DFT results

Li2ScGaSe4 (I-4) by DFT (PBEsol) -> computed E_gap 2.12 eV
AuAg3Se2 (R-3m) by DFT (PBEsol) -> elastic stiffness constant C11 62.60 GPa, elastic stiffness constant C12 63.44 GPa, elastic stiffness constant C13 31.98 GPa, elastic stiffness constant C33 40.38 GPa, elastic stiffness constant C44 -2.27 GPa